Computed values

F3InMn (Ama2, no. 40)
functional: DFT-PBEsol
remark: not the ground state
largest atomic spin magnetic moment: 4.151 μ_B

FeGaGe (Fddd, no. 70), (010) face, slab thickness = 6.4 Å
functional: hybrid DFT (HSE06)
net magnetic moment μ: 0.86 Bohr magnetons per atom

Ge2Bi2Te5 (R3m), Mg substituting for Bi (site 1 of 2), 25% Mg
functional: hybrid DFT (HSE06)
calculated ε(lowest unoccupied) − ε(highest occupied): 0.000 eV

Co5NbRuW (Pmm2, no. 25), neutral vacant Nb site (Vac_Nb), 32-atom host supercell, chemical potentials taken from the elemental phases
functional: PET-MAD-S 1.6 (machine-learned potential)
ΔEf: 3.95 eV

AuPd8Y3 (Cm, no. 8), Cu-for-Pd substitution (Cu_Pd) (site 4 of 4), 1 out of 24
functional: DFT (r2SCAN)
cell length c: 9.349 Å
⟨dNN⟩ (dopant site, 12-fold coordination): 2.841 Å
change in cell volume per atom: -0.618 %

Al9CuNiPt4 (Cm, no. 8), neutral vacant Al site (Vac_Al) (site 8 of 9), 45-atom host supercell, chemical potentials taken from the elemental phases
functional: DFT (r2SCAN)
remark: doubtful
ΔEf: 2.09 eV

CuLaNiY (Amm2, no. 38), (010) face, slab thickness = 11.3 Å
functional: DFT (r2SCAN)
density of electronic states g(E) within roughly 0.2 eV on either side of the Fermi level: 0.785 states/eV per atom

Ba2IrO4 (I4/mmm, no. 139), (100) face, slab thickness = 8.0 Å
functional: HSE03
electron work function: 3.47 eV

TaRuCoGa (F-43m), neutral Ru-on-Co antisite, 32-atom cell
functional: PBEsol+DMFT
maximum long-time d-shell magnetic moment in the paramagnetic phase: 0.708 μ_B
max. d-shell μ_inst: 1.511 μ_B

Nb6CN2, (10-10) film, about 9 Å thick (on the ordered crystal's own axes), with Ti for the outermost Nb
functional: optPBE-vdW
density of electronic states g(E) within roughly 0.2 eV on either side of the Fermi level: 0.555 states/eV per atom

Ni6W7 (R-3m, no. 166)
functional: MEAM (force field)
average volume per atom: 13.1 Å³/atom

MoNb2W (F-43m, no. 216), (110) face, slab thickness = 9.0 Å
functional: DFT (r2SCAN)
remark: doubtful
density of electronic states g(E) within roughly 0.2 eV on either side of the Fermi level: 0.848 states/eV per atom

NbS3Se5W3 (Pm, no. 6), neutral vacant S site (Vac_S) (site 2 of 3), calculated in a cell of 24 atoms
functional: HSE12s
remark: doubtful: the k-mesh, or the interpolation on it, may be too coarse
density of electronic states g(E) within roughly 0.4 eV on either side of the Fermi level: 0.222 states/eV per atom

MnF2 (Pbcn), neutral H interstitial, 24-atom cell
functional: DFT (LDA)
cell spin magnetic moment: 1 μ_B
largest atomic spin magnetic moment: 4.826 μ_B

AsGaInN (R3m, no. 160), (11-20) face, slab thickness = 9.3 Å
functional: DFT (LDA)
ionization energy: 4.79 eV

HfPt3Se6Te2 (P3m1, no. 156), neutral vacant Pt site (Vac_Pt) (site 3 of 3), 36-atom host supercell, chemical potentials taken from the elemental phases
functional: SevenNet-0 (machine-learned potential)
remark: doubtful: it includes the strain energy of another functional's geometry
ΔEf: 1.67 eV